Calculated properties

In experiments on Ga2O3 (C2/m), the smallest direct gap is 4.9 eV (β, ARPES). G₀W₀@r2SCAN gives β-Ga2O3 (space group C2/m) (start: r²SCAN) a least direct gap by G0W0 from r2SCAN of 4.93 eV and an excess of the least direct gap over the band gap by G0W0 from r2SCAN of 0.05 eV.